Computed values

Calculations on H$_2$O* → OH* + H* on Ru/Si-terminated RuSi(110) with the CsCl structure with harmonic transition-state theory on optB88-vdW//rev-vdW-DF2 (remark: the same calculation in rev-vdW-DF2 missed its lab check on barriers) yield a log10 of the forward rate constant in s⁻¹ (200 °C) of 5.2, a log10 of the forward rate constant in s⁻¹ (300 °C) of 6.3, a log10 of the forward rate constant in s⁻¹ (400 °C) of 7.1, a log10 of the backward rate constant in s⁻¹ (300 °C, per site at unit coverages) of 2.8 and a log10 of the reaction probability per collision from the gas (300 °C) of -5.1.

With ωB97M-V/SMD//B3LYP-D4, we obtain for the aqueous-phase H$_2$O$_2$ oxidation of the SiH(SiH$_3$)(OH)-SiH$_3$ cluster model of Si at its Si-Si bond (3 extra explicit waters, c(etchant) = 1 mol/L, oxidation in one step) (remark: this method missed its lab check) an electronic energy of the reactant complex relative to the separated reactants of -35.7 kJ/mol, an electronic energy of the transition state relative to the separated reactants (2 Si-O bonds form, Si-Si breaks, O-O breaks and 2 H transfers) of 53.4 kJ/mol and an electronic energy of the product complex relative to the separated reactants of -571.4 kJ/mol.

Calculations on substitutional Cr in elemental silicon-I (growth conditions chosen to minimise the dopant's formation energy, chemical potentials of -0.79 eV (Cr) and 0 eV (Si) referenced to the elements) with r2SCAN with HSE06 band edges (remark: not checked against measurements) yield a formation energy with Fermi level at valence band top (charge 0) of 3.17 eV, a formation energy with Fermi level at valence band top (charge -1) of 4.24 eV and a formation energy with Fermi level in mid gap of 3.17 eV.

Calculations on a slab model of the orthorhombic Pbcn HfO$_2$ (011) surface (free-standing, 3 cation layers) (pristine surface, indexed using lattice parameters 4.9, 5.7 and 5.2 Å) with one-shot HSE06 on r2SCAN+rVV10 orbitals and geometries (remark: not checked against measurements; the film left that phase as it relaxed, and what it became depends on the search; the k-mesh can miss a band edge) yield an ionisation energy (mean of both faces) of 8.65 eV, an electron affinity (mean of both faces) of 3.04 eV and a calculated band gap (counting any surface states) of 5.61 eV.